First-principles data

[HSE06-D3(BJ)//r2SCAN+rVV10] a-SiO2 with F at an areal density of 4.1 × 10¹⁴ cm⁻², etch step (*O)SiF3 + HF(g) → *OH + SiF4(g) (HF breaking the last Si-O back bond; once the site has reacted with 1 HF), at the Si that starts bonded to F at 1.56, F at 1.57, F at 1.57 and O at 1.61 Å, whose 1.61 Å bond breaks, 1.45 nm² cell (remark: not checked against measurements; one patch of a glass that a learned potential made; one site of one small amorphous model; the surface is metastable, as it has a lower form): initial-state adsorption energy E_ad (negative for binding) = -0.20 eV, ΔE_rxn with reactants and products at infinite separation = -0.23 eV, reaction energy from separated reactants to adsorbed products = -0.42 eV, E_des of the gaseous product = 0.18 eV
[harmonic transition-state theory on RPBE//rev-vdW-DF2] the reaction HI* + F* → HF* + I* on Ru(0001) (remark: a lower minimum lies just before the saddle): common logarithm of the rate constant of the forward reaction in s⁻¹ per site, at 200 °C and unit coverages = 13.0, common logarithm of the rate constant of the forward reaction in s⁻¹ per site, at 300 °C and unit coverages = 13.0, common logarithm of the rate constant of the forward reaction in s⁻¹ per site, at 400 °C and unit coverages = 12.9